DFT results

Task: estimate the DFT (r2SCAN) result for ZnBeSi2N4 (space group I-4).
Answer: bulk modulus 224 GPa

Q: What does r²SCAN+U give for Fe3(P2O7)2 (space group P21/c)?
A: The bulk modulus is 83 GPa.

Q: What does DFT (r2SCAN) give for RbV3O8 (rubidium vanadium oxide) (space group P2_1/m)?
A: The bulk modulus is 32 GPa.

Q: What does DFT (r2SCAN) give for double perovskite Ba2ZnOsO6?
A: The bulk modulus is 144 GPa.

Task: estimate the r²SCAN+rVV10 result for ordered InSe0.75S0.25 (space group R3m).
Answer: bulk modulus 29 GPa

In the lab, Al4C3 (R-3m) shows a bulk modulus of 233 GPa.
Q: What does r²SCAN+rVV10 give for rhombohedral Al4C3?
A: The bulk modulus is 173 GPa.

Task: estimate the r²SCAN+rVV10 result for Sr2GeSe4 (space group Ama2).
Answer: bulk modulus 34 GPa

Task: estimate the r²SCAN+rVV10 result for Ti2TaCo (space group P4/mmm).
Answer: bulk modulus 161 GPa

Task: estimate the DFT (r2SCAN) result for Sr2Zn5Si3 (strontium zinc silicide) (space group P4mm).
Answer: bulk modulus 70 GPa

Q: What does r²SCAN+rVV10 give for La10C4I15 (space group P-1)?
A: The bulk modulus is 25 GPa.

Q: What does DFT (r2SCAN) give for Ca3Ac2Ge4 (calcium actinium germanide) (space group P2_1/c)?
A: The bulk modulus is 52 GPa.

Task: estimate the r²SCAN+rVV10 result for BeP2 (space group I41/amd).
Answer: bulk modulus 100 GPa

Task: estimate the DFT (r2SCAN) result for NaLaTiO4 (space group P4/nmm).
Answer: bulk modulus 123 GPa

Q: What does DFT (r2SCAN) give for breithauptite (NiSb) (space group P6_3/mmc)?
A: The bulk modulus is 125 GPa.

Q: What does DFT (r2SCAN) give for Ca2NiO4 (calcium nickel oxide) (space group I4/mmm)?
A: The bulk modulus is 138 GPa.

Q: What does DFT (r2SCAN) give for Zr3GaC4 (zirconium gallium carbide) (space group Pm-3m)?
A: The bulk modulus is 206 GPa.